According to DFT (r2SCAN), a Ga dopant on a Zn site (Ga(Zn)) in ZnPtY₂ (P4/mmm) (25% Ga) has an electronic density of states near the Fermi level (within about 0.4 eV) of 0.540 states/eV per atom.